Calculated properties

Q: What does mBEEF give for tetragonal InBN₂ (P-4m2, tetragonal) (uniaxial strain ∥ [001]: -1.5%)?
A: The energy relative to the unstrained cell is 2.323 meV/atom and the uniaxial stress, positive in tension is -4.891 GPa.

Q: What does SevenNet-0 (machine-learned potential) give for trigonal Ga₂NAs (P3m1, trigonal) (+1.5% biaxial strain parallel to (11-20), zero out-of-plane strain) (remark: without LO-TO splitting)?
A: The highest zone-center phonon frequency is 457 cm⁻¹.

Q: What does DFT-PBEsol give for Ba2Co3IrCu2 (Pm)?
A: The bulk modulus is 79 GPa.

Q: What does MACE-MPA-0 (machine-learned potential) give for Ba2FeInO6 (Fm-3m) (remark: not the ground state)?
A: The shear modulus (Hill average) is 56.24 GPa, the Young's modulus (Hill average) is 144.3 GPa, the elastic constant C11 is 183.2 GPa, the elastic constant C12 is 74.44 GPa, the elastic constant C44 is 57.52 GPa and the Poisson's ratio (Hill average) is 0.283.

Task: estimate the MACE-MPA-0 (machine-learned potential) result for Ca3Zr2TiN6 (C2/m).
Answer: formation energy -1.49 eV per atom

Q: What does PET-OMat-S (machine-learned potential) give for hcp Fe (P63/mmc) (+2.25% shear strain between [0001] and [1-100])?
A: The lowest optical phonon at the zone centre (negative if imaginary) is 247.0 cm⁻¹.

Task: estimate the BEEF-vdW result for trigonal TeAsBr (P3m1, trigonal).
Answer: volume 31.7 Å³ per atom

Task: estimate the optB88-vdW result for monoclinic BaAu₂SnO₂Se₂ (C2, monoclinic).
Answer: calculated band gap 1.52 eV

Q: What does PET-MAD-S 1.6 (machine-learned potential) give for ScRhPt2 (P4/mmm)?
A: The bulk modulus is 183 GPa.

Task: estimate the r²SCAN+rVV10 result for trigonal Pb₅SnS₄Se₂ (P-3m1, trigonal) (+1.2% biaxial strain parallel to (11-20)).
Answer: calculated smallest direct gap 0.391 eV

Q: What does SevenNet-l3i5+D3(BJ) (machine-learned potential) give for CsRbAs2F8 (C2)?
A: The formation energy is -2.50 eV per atom.

Task: estimate the MACE-MPA-0 (machine-learned potential) result for TaAlB4 (P6/mmm).
Answer: lowest optical phonon at the zone centre (negative if imaginary) 156.4 cm⁻¹

Q: What does DFT-r2SCAN give for Cd2Hg3S3Se2 (Imm2)?
A: The formation energy is -0.45 eV per atom.

Task: estimate the DFT-PBEsol result for rhombohedral PbZn₃Se₂Te₂ (R3m, rhombohedral) (remark: without LO-TO splitting).
Answer: highest zone-center phonon frequency 202 cm⁻¹

Q: What does SG4 give for omega-phase titanium (uniaxial strain ∥ [1-100]: -2.4%) (remark: without LO-TO splitting)?
A: The highest zone-center phonon frequency is 226 cm⁻¹.

Q: What does DFT-r2SCAN give for rhombohedral Ga₄AlN₂As₃ (R3m, rhombohedral)?
A: The density of states within about 0.2 eV of the Fermi level is 0.055 states/eV per atom.

Task: estimate the PET-OMat-S (machine-learned potential) result for rhombohedral Mo₄C₃ (R3m, rhombohedral).
Answer: lowest optical phonon at the zone centre (negative if imaginary) 71.55 cm⁻¹

Task: estimate the r²SCAN-L result for cubic Ca₂AgSn (Fm-3m, cubic).
Answer: calculated band gap 0.00 eV

Q: What does r²SCAN+D3(BJ) give for 3R delafossite YCuO₂ (uniaxial strain ∥ [11-20]: +2%)?
A: The volume is 15.3 Å³ per atom.

Q: What does DFT-r2SCAN give for rhombohedral Y₂PdZnO₆ (R-3, rhombohedral)?
A: The bulk modulus is 123 GPa.

Task: estimate the DFT (LDA) result for hexagonal Mg₃Pt₂ZnGa₃ (P-62m, hexagonal).
Answer: density of states within about 0.2 eV of the Fermi level 0.278 states/eV per atom

Task: estimate the PBEsol on HSE06 bands + SOC result for half-Heusler ScPdSb (F-43m) (+1.5% biaxial strain in the (001) plane).
Answer: electron mobility at 300 K (mean over directions) 116.4 cm²/(V s), electron mobility at 300 K (in the strained plane, on average) 159.1 cm²/(V s), electron mobility at 300 K (normal to the strained plane) 30.90 cm²/(V s), hole mobility at 300 K (mean over directions) 803.3 cm²/(V s), hole mobility at 300 K (in the strained plane, on average) 843.9 cm²/(V s) and hole mobility at 300 K (normal to the strained plane) 722.2 cm²/(V s)

Task: estimate the MACE-MPA-0 (machine-learned potential) result for tetragonal CoRh₄Al₅ (P4/m, tetragonal).
Answer: volume 13.2 Å³ per atom

Q: What does DFT-r2SCAN give for orthorhombic Co₃Ga₂Ge₂ (Immm, orthorhombic)?
A: The lowest optical phonon at the zone centre (negative if imaginary) is 95.98 cm⁻¹.